| Compound | Symmetry | Method | Enthalpy of formation [eV/atom] |
|---|---|---|---|
| CsRb<sub>2</sub>Ge<sub>2</sub>Cl<sub>7</sub> | C2/m | r²SCAN+rVV10 | -1.7 |